compound & system & method & remark & ²H NMR quadrupolar coupling parameter C_Q [MHz] & quadrupole asymmetry parameter η \\
\hline
amorphous InGaZnO4 (cooled at 270 K/ps) & H atom (neighbours Ga at 1.64 Å (which has 3 O), In at 2.22 Å (4 O), In at 2.38 Å (5 O); nearest O at 2.60 and 2.63 Å) at an O vacancy holding two H (charge 0; as two H on metals; the missing O was bonded to 2 In, 1 Ga and 1 Zn; nearest metals Ga at 1.8 Å, In at 2.2 Å, In at 2.3 Å, Zn at 2.3 Å and In at 3.6 Å) & HSE06 on r²SCAN geometries & such values missed their lab check, which had only other elements; a learned potential made the glass & 0.058 & 0.21 \\
amorphous In-Zn oxide (In:Zn = 1:1) & H atom (neighbours In at 1.80 Å (which has 4 O); nearest O at 2.47 and 2.69 Å) at interstitial H (charge -1; as H on metal; nearest metals In at 1.8 Å, Zn at 2.3 Å, Zn at 2.7 Å, Zn at 2.9 Å and Zn at 3.0 Å) & HSE06 on r²SCAN geometries & such values missed their lab check, which had only other elements; a learned potential made the glass; usually not the lowest form at this charge; includes a lasting rearrangement of the glass & 0.051 & 0.02 \\
In-Ga-O in the amorphous phase (In:Ga at. ratio 1:1) & H atom (neighbours Ga at 1.66 Å (which has 3 O), In at 2.26 Å (5 O); nearest O at 2.65 and 2.79 Å) at an O vacancy holding two H (charge +2; as one H on metal and a hydroxyl; the missing O was bonded to 2 In and 1 Ga; nearest metals Ga at 1.9 Å, In at 2.3 Å, In at 2.3 Å, Ga at 3.6 Å and In at 3.7 Å) & r2SCAN & such values missed their lab check, which had only other elements; a learned potential made the glass & 0.060 & 0.23 \\
amorphous oxide with a metal composition of In:Ga:Zn = 2:1:2 & H atom (of a hydroxyl; nearest O at 0.991 and 1.72 Å; its O has Ga at 1.96 Å (which has 5 O), In at 2.25 Å (6 O), In at 2.43 Å (5 O)) at interstitial H (charge -1; as a hydroxyl; nearest metals Ga at 2.3 Å, In at 2.4 Å, In at 2.6 Å, Zn at 2.7 Å and In at 2.9 Å) & LAK on r²SCAN geometries & such values missed their lab check, which had only other elements; a learned potential made the glass; metals trap two of the electrons, and in HSE06 such forms are almost never as stable as charge +1 & 0.209 & 0.12 \\